Calculated properties

LAK on r2SCAN geometries predicts that an O atom (bonded to 2 In and 2 Zn; 3.50 Å from the defect) at an O vacancy (charge +2; the missing O was bonded to 3 In; nearest metals In at 2.5 Å, In at 2.6 Å, In at 3.0 Å, Zn at 3.2 Å and Zn at 3.4 Å) in amorphous In-Ga-Zn oxide (In:Ga:Zn = 3:1:2) (remark: such values missed their lab check; a learned potential made the glass) has an electric quadrupole coupling constant C_Q of the O-17 nucleus of 3.92 MHz. binary-encounter-Bethe (BEB) theory on G0W0 levels//ωB97X-D3(BJ) predicts that gaseous SiF4 (name: silicon tetrafluoride) (remark: this method missed its lab check) has a σ_max (total electron-impact ionization) of 6.49 Å². PBEsol on HSE06 geometries predicts that a Tc dopant on a Ge site (Tc_Ge) in argutite (germanium dioxide) (charge +2, spin 1/2, about D2h symmetry, nucleus: O with 1 Tc at 1.88 Å and 2 Ge at 1.96 Å, 1.88 Å from the atom with the most spin, mean of 2 alike) has a ¹⁷O isotropic hyperfine coupling constant of 1.12 MHz, a ¹⁷O dipolar hyperfine coupling T (A∥ = a_iso + 2T) of 1.32 MHz, a ¹⁷O NQCC of 3.71 MHz and an integrated spin magnetization in the atom's Voronoi volume of -0.007 electrons. GGA-PBEsol predicts that a 5-atom Mo cluster on bare monoclinic WO3(001) (lowest form found, unreacted with the surface) (remark: the same calculation in r2SCAN+rVV10 missed its lab check) has a formation energy per metal atom (reference: bulk metal) of 1.67 eV and a cluster binding energy per atom with respect to atoms in vacuum (> 0 if bound) of 5.45 eV. rev-vdW-DF2 predicts that Al(C2H5)3 adsorbed on (110)-oriented, Al/Ir-terminated IrAl after prior adsorption of 2.9 PF3 per nm² (cell cross-section 1.02 nm^2) (remark: a bond is so stretched that an adsorbate may be little more than its pieces; an adsorbed state may be short-lived; it may split as it lands) has a d(Al_ads–Ir_surf), shortest of 2.61 Å, a shortest Al(adsorbate)–Al(surface) bond length of 2.84 Å, a d(C_ads–Ir_surf), shortest of 2.24 Å, an aluminum–hydrogen bond length in the adsorbate of 1.99 Å, a maximum C–C bond distance in the adsorbate of 1.54 Å and a largest Al-C bond length inside the adsorbate of 2.05 Å. r2SCAN molecular dynamics predicts that the recoil ejection of SiHF2 from the surface of Si(110), with one H on each top Si atom, then modified (added HF: 1.6 per nm²) (kick along the outward normal to the group SiHF2 as a whole, which has 1 Si-Si bond to the surface and whose Si lies 0.91 Å below the highest atom, 1.25 nm² cell at 0 K, one trajectory after a recoil of 4.869 eV) has a net restoring force F acting on the recoiling SiHF2 at 14.8 fs of 2.01 eV/Å, a net restoring force F acting on the recoiling SiHF2 at 29.8 fs of 2.08 eV/Å, a net restoring force F acting on the recoiling SiHF2 at 47.8 fs of 1.95 eV/Å, a net restoring force F acting on the recoiling SiHF2 at 70.3 fs of 1.74 eV/Å and a net restoring force F acting on the recoiling SiHF2 at 103.3 fs of 1.37 eV/Å. r2SCAN+rVV10 predicts that the Au(111)/w-Zn0.67Mg0.33O(0001)/Au(111) capacitor in short circuit (thickness 8 cation planes, cation-ordered alloy (zigzag chains of the less abundant cation), fcc-Au strained in plane to the ferroelectric, atomically sharp interfaces, monodomain) (remark: this method missed its lab check; an electrode reconstructed; includes any change in the interface's bonding) has an electron barrier change ΔΦn upon polarization switching (away from the electrode minus toward it) of 0.63 eV and an effective electrode screening length (λ_eff) of 0.035 Å. HSE06 on r2SCAN geometries predicts that a Zn atom (with a share of the trapped electrons; neighbours O at 1.95, 1.99 and 2.13 Å; nearest metal In at 2.60 Å; 3.48 Å from the defect) at interstitial H (charge -1; as a hydroxyl; nearest metals Zn at 2.4 Å, In at 2.8 Å, In at 2.9 Å, In at 3.0 Å and In at 3.1 Å) in amorphous In-Zn oxide (In:Zn = 2:1) (remark: such values missed their lab check; a learned potential made the glass; metals trap two of the electrons, and in HSE06 such forms are almost never as stable as charge +1) has a nuclear quadrupole coupling constant C_Q of ⁶⁷Zn of 29.4 MHz and a η (EFG) of 0.50. r²SCAN predicts that an In dopant on a Hf site (In_Hf) in ferroelectric orthorhombic hafnium oxide (total magnetic moment 1 μB for q = 0 and 0 μB for q = -1) (remark: the same atoms are lower as another defect; from an extrapolated curve; such values missed their lab check) has a reorganisation energy λ for q = 0, starting at the q = -1 equilibrium geometry of 0.72 eV and a Huang–Rhys factor for lattice relaxation after the charge-state change -1 → 0, evaluated in charge state 0 of 26. r2SCAN molecular dynamics predicts that one impact of a neutral 25 eV Ar atom on clean TiN(100) (incidence 0° from the normal, target 0.1 Å from the outermost atom, N, straight path 0.10 Å from N at the top and 0.10 Å from Ti located 2.2 Å below the top, T_slab = 0 K) (remark: not checked against measurements; one trajectory, not a mean) has a number of target bonds broken and not re-formed of 0.00. r2SCAN+rVV10 predicts that the etch step (*O)3SiF + CF4(g) → (*O)2SiF2 + *OCF3 (CF4 breaking the Si-O back bond) on amorphous SiO2 with 4.1 F per nm² (at the Si that starts bonded to F at 1.56, O at 1.61, O at 1.62 and O at 1.64 Å, whose 1.64 Å bond breaks, 1.45 nm² cell) (remark: one patch of a glass that a learned potential made; one site of one small amorphous model; the surface is metastable, as it has a lower form; charges from the smooth valence density) has a Σq_Bader (gas-derived atoms, TS) of -0.05 e and a sum of the Bader charges of the atoms from the gas phase (products adsorbed) of -0.27 e. HSE gives an O vacancy with 2 La in place of 2 Hf beside it near the interface of monoclinic HfO2(001) on amorphous SiO2 (0.2 Å into the monoclinic HfO2 from interface 1) (remark: one site in one model; this method missed its lab check) an isotropic HFCC (29Si) of the atom with the largest spin population, charge state -1 of -604.7 MHz. RPBE on r2SCAN geometries predicts that Cr dissolved in ditantalum nitride [P-31m] (element-rich limits at μi = μi(pure element) or where a vacancy formation energy reaches zero, other compounds neglected) (remark: the same calculation in r2SCAN missed its lab check) has an activation energy for Ta-vacancy-mediated diffusion at equilibrium under Ta-rich conditions, referenced to the most stable site of 4.79 eV and an activation energy for Ta-vacancy-mediated diffusion at equilibrium under N-rich conditions, referenced to the most stable site of 3.61 eV. rev-vdW-DF2 predicts that NH2* on hfac-precovered Rh(111) (1.3 hfac/nm²) (1.57 nm² cell, hfac: hexafluoroacetylacetonate) has a q_ads (Bader) of -0.16 e, an adsorption-induced work function shift Δφ of -0.17 eV and a largest harmonic frequency of the adsorbed species of 3417 cm⁻¹. B2GP-PLYP-D3(BJ)//ωB97X-D3(BJ) gives the gas-phase ion-pair formation e⁻ + WO2(OtBu)2 → WO2(OtBu)⁻ + OtBu⁺ (rearranged) + e⁻ (remark: not checked against measurements) a thermochemical threshold at 0 K of 8.89 eV. PBEsol on r2SCAN geometries predicts that Ca migration by the vacancy mechanism in ZrSi2 [Cmcm] (on Si's site, paired with a vacancy of Si, axes c < a < b) (remark: not checked against measurements) has a vacancy–solute binding energy, positive for attraction of 1.03 eV.